Formula	Symmetry	Functional	Average volume per atom [Å3/atom]
TiV2C2	R-3m	AM05	10.3